The band of the antisymmetric N-H stretch of NH2 bonded to Hf and Si (mixed with the N-H stretch of weakly hydrogen-bonded NH bonded to two Si; one mode per cell) at the reacting site after the step N-H* + Hf(NEtMe)4 → N-Hf(NEtMe)3* + HNEtMe on β-Si$_{3}$N$_{4}$(0001) with 6.0 NH$_{2}$/nm² and 6.0 NH/nm² (1.5 nm² cell) was studied in rev-vdW-DF2 (remark: the product may have lower forms), where its average interatomic distance in the bonds that stretch equals 1.026 angstrom. the polar o-phase of HfO$_{2}$ (Pca2₁) ((111) film at -2% biaxial strain, lowest unconstrained path found for polarization reversal in 32 formula units) was studied in r2SCAN+rVV10, where its volume per cation at the transition state equals 32.58 Å3 and its calculated VBM–CBM gap (at the transition state) equals 5.06 eV. the gas-phase dissociation Zn(tBu) → Zn + tBu was studied in ωB97M-V//ωB97X-D3(BJ) (remark: not checked against measurements), where its bond strength (BDE, 0 K) equals 0.20 eV. yttrium–cerium co-doped tetragonal HfO$_{2}$ (P42/nmc), on 12.5% and 6.25% of cation sites respectively, with 3.12% of O sites vacant as compensation (stress-free, one quasi-random Hf26Y4Ce2O62 cell) was studied in r2SCAN+rVV10 (remark: not checked against measurements; the tetragonal cell is distorted, and is tetragonal only on average), where its VRH bulk modulus equals 159 GPa and its shear modulus G (VRH) equals 52 GPa. Within r²SCAN, OsSi(100)-Si (CsCl prototype), flat clean surface (primitive surface cell) is found to have a Δd$_{12}$/d$_{12}$ of 1.8 %. A Cr substitutional on Al (CrAl) in 2H-AlN (charge +1, 2 unpaired electrons) was studied in GGA-PBEsol, where its smallest eigenvalue of the on-site force-constant matrix of Cr equals 20.0 eV/Å², its on-site IFC of Cr (intermediate axis) equals 25.3 eV/Å² and its maximum principal value of the onsite force-constant tensor Φ$_{ii}$ of the chromium atom equals 25.3 eV/Å². A Si dangling bond (backed by two Si and one Ge, a centre of the Pb family) near the interface of Si$_{0.75}$Ge$_{0.25}$(001)/SiO$_{2}$ interface with Si$_{0.75}$Ge$_{0.25}$ pseudomorphically strained to Si (0.9 Å into the Si0.75Ge0.25 from interface 1, total charge -1, reaction: Si-H + H in a bond of the channel → bare Si + H2) was studied in r2SCAN + transition-state theory with a kT/h prefactor (remark: one path at one site in one model; the bonds that change differ from those named; the same calculation in HSE06 missed its lab check), where its log₁₀ of the forward reaction rate (s⁻¹) including zero-point energy at 125 °C equals 3.9 and its log₁₀ of the forward reaction rate (s⁻¹) including zero-point energy at 400 °C equals 7.8. tetragonal (P42/nmc) HfO$_{2}$ doped with 6.25 at.% Ce (cation basis) (clamped to the polar phase's (111) plane at +1% biaxial strain, in its own lowest orientation, one quasi-random Hf30Ce2O64 cell) was studied in GGA-PBEsol (remark: the same calculation in r2SCAN+rVV10 missed its lab check; the tetragonal cell is distorted, and is tetragonal only on average), where its average low-frequency dielectric constant at constant strain equals 36.4, its static ε$_{zz}$ at fixed strain, z along the film normal and the fourfold axis at about 55° to z equals 35.9, its lowest principal static dielectric constant at constant strain equals 20.0, its second-largest principal static permittivity at constant strain equals 40.6 and its maximum principal static dielectric constant, strain-clamped equals 48.6. Sb adatom on a free-standing 1T-HfS$_{2}$ monolayer with a nearest-neighbour S divacancy across the layer, one vacancy in the top and one in the bottom face was studied in RPBE on r2SCAN+rVV10 geometries (remark: the same calculation in r2SCAN+rVV10 missed its lab check; may not be converged), where its E$_{sheet}$ + E$_{free}$ atom − E$_{sheet}$+atom at the most stable site equals 3.28 eV, its saddle-point energy for passing through, measured from the free-atom limit equals -1.05 eV, its most favorable site energy, adatom on the perfect sheet as reference equals -3.21 eV and its relative energy of the pass-through transition state (zero: adatom on pristine sheet) equals -0.97 eV. Within PBE0-D3(BJ), the gas-phase reaction TiCl3(NSi2H6) → TiCl3 + NSi2H6 (NSi2H6: disilylamido) is found to have a d(Ti-N) to the leaving ligand in the reactant of 1.837 angstrom, a total WMBO to the leaving ligand of 1.13, a relaxed stretching force constant of the bond being broken of 343 N/m, a Bader charge of the leaving ligand in the reactant of -0.40 e and a vertical electronic dissociation energy (unrelaxed fragments) of 397 kJ/mol. Within r2SCAN+rVV10, one Ta atom on free-standing monolayer 1H-WSe2 with O in place of one Se of the upper face (where it lands from above, in a periodic sheet of 81 atoms) is found to have an absolute HOMO level on the vacuum scale, atom side of -4.18 eV and a lowest unoccupied molecular orbital (LUMO) energy with respect to the vacuum on the atom's side of the sheet of -3.85 eV. A free-standing [001] nanowire (d = 0.59 nm) of orthorhombic IrSi [Pnma] (12 atoms per repeat, as Ir6Si6) was studied in PBEsol on rescaled r2SCAN geometries (remark: not checked against measurements; partly reconstructed from the ideal cut), where its E − E$_{bulk}$ per atom at 0 K equals 1.582 eV atom⁻¹ and its effective surface energy γ$_{eff}$ at 0 K (excess energy per nominal area) equals 2.64 J/m2. Within r²SCAN, H_i defect in amorphous In-Ga-Zn oxide, cation ratio In:Ga:Zn = 1:1:4 (156-atom sample no. 5, Fermi level at the conduction band minimum, against ½H2) (remark: a learned potential made the glass; the activation energy is too high, to judge by measurements) is found to have a formation energy of the most stable site plus percolation barrier for migration, charge +1 of 0.24 eV. Within r2SCAN on HSE06 geometries, In on Si's site next to interstitial O in diamond cubic Si [Fd-3m] (charge 0, spin 1/2, about Cs symmetry, nucleus: In with 4 Si at 2.51 to 2.65 Å, part of the defect, 2.65 Å from the atom with the most spin) is found to have a Voronoi atomic spin population ρ of 0.126 electrons. the reaction ZrI3* → ZrI2* + I* on Si-terminated ZrSi2(021) (axes c < a < b) was studied in r2SCAN+rVV10//rev-vdW-DF2 (remark: this method puts whole depositions too far uphill), where its reaction energy at infinite separation of the adsorbed species equals -0.26 eV. CH3O adsorbed on Ru(0001) precovered with 1.9 (EtCp) per nm² (1.59 nm² cell) was studied in r2SCAN+rVV10//rev-vdW-DF2 (remark: the same calculation in rev-vdW-DF2 missed its lab check on clean surfaces), where its E$_{form}$ (ref. CH$_{4}$(g), H$_{2}$O(g), H$_{2}$(g)) equals 0.50 eV. Within optB88-vdW//rev-vdW-DF2, HF adsorbed on CoSi(100) exposing both Co and Si atoms (remark: the same calculation in rev-vdW-DF2 missed its lab check on binding energies) is found to have a harmonic free energy of adsorption at 10 Pa and 200 °C of 0.68 eV, a harmonic free energy of adsorption at 10 Pa and 300 °C of 0.88 eV and a harmonic free energy of adsorption at 10 Pa and 400 °C of 1.06 eV. Si at an interstitial site (Si$_{i}$) in zinc-blende AlAs [F$\bar{4}$3m] (charge +2, no free-carrier scattering, 1e20 defects/cm³) was studied in PBEsol (partly with r2SCAN force constants) + T-matrix and Boltzmann transport (remark: the same calculation in r2SCAN missed its lab check on dopants that give free carriers; the defect's scattering is probably a little low), where its κ$_{lat}$ at room temperature with defect-induced IFC changes alone (defect mass set to zero) equals 30.2 W/(m K). Within PBE0-D3(BJ)/SMD//B3LYP-D4, the breaking of the silicon–oxygen bond of SiF$_{3}$–OB(OH)$_{2}$, a molecular model of borosilicate glass, by solvent water with the aid of H$_{3}$PO$_{4}$ (3 further explicit waters, etchant at 1 mol/L, associative path) (remark: this method missed its lab check; in ωB97M-V/SMD it lies below a neighboring minimum, so is no barrier from that side) is found to have a TS2 free energy referenced to the free reactants (H-transfer step, T = 25 °C) of 14.7 kJ/mol and a free energy of the H-transfer transition state TS3 relative to the isolated reactants at 25 °C of 32.0 kJ/mol. the gas-phase dissociative ionization e⁻ + Re(OMe) → Re⁺ + OCH3 + 2 e⁻ was studied in r2SCAN-D4//ωB97X-D3(BJ) (remark: not checked against measurements), where its E$_{th}$ (thermochemical, 0 K) equals 10.34 eV. wurtzite GaN alloyed with Lu at 8.33% of the cation sites ((0001) film at -2% biaxial strain, one quasi-random Ga44Lu4N48 cell, uniform polarization reversal through the layered hexagonal structure) was studied in LDA (remark: not checked against measurements), where its transition-state energy for polarization switching, relative to the initial polar state equals 614.5 meV per formula unit, its reaction energy of polarization switching, E$_{final}$ − E$_{initial}$, without dopant rearrangement equals 0.0 meV per formula unit and its spontaneous polarization P$_{s}$ (half the switched charge along c) equals 140.1 μC/cm2. Within r2SCAN ΔSCF, an O atom (of a hydroxyl; neighbours Ga at 1.87 Å (which has 4 O), In at 2.13 Å (5 O); H at 1.001 Å; 1.0 Å from the defect) at interstitial H (charge +1; as a hydroxyl; nearest metals In at 2.5 Å, Ga at 2.5 Å, In at 2.6 Å, Ga at 3.0 Å and Ga at 3.0 Å) in amorphous phase of In-Ga-Zn-O with 1:2:1 cation stoichiometry (remark: a learned potential made the glass; includes a lasting rearrangement of the glass; without the cell's charged background, about 0.2 eV higher per unit of positive charge) is found to have an O 1s XPS binding energy shift vs. the mean over O atoms in the defect-free film of 1.27 eV. An O vacancy defect paired with H at an interstitial site (Vac$_{O}$–H$_{i}$) in orthorhombic Si$_{2}$N$_{2}$O [Cmc2$_{1}$] (charge -1) was studied in r²SCAN (remark: such values missed their lab check), where its initial-state O 1s BE shift vs. pristine bulk (one atom, 3.3 Å from defect center) equals -0.58 eV, its initial-state N 1s BE shift vs. pristine bulk (one atom, 3.4 Å from defect center) equals -0.71 eV, its initial-state N 1s BE shift vs. pristine bulk (one atom, 3.6 Å from defect center) equals -0.56 eV and its initial-state O 1s BE shift vs. pristine bulk (one atom, 4.1 Å from defect center) equals -0.69 eV. An O atom (bonded to 4 In; to 5 In without the defect; 2.97 Å from the defect) at an O vacancy (charge +2; the missing O was bonded to 3 In; nearest metals In at 2.1 Å, In at 2.5 Å, In at 3.3 Å, In at 3.4 Å and In at 3.5 Å) in amorphous-phase In$_{2}$O$_{3}$ was studied in HSE06 on r2SCAN geometries (remark: such values missed their lab check; a learned potential made the glass; includes a lasting rearrangement of the glass), where its C_Q (e²qQ/h) of ¹⁷O equals 2.27 MHz.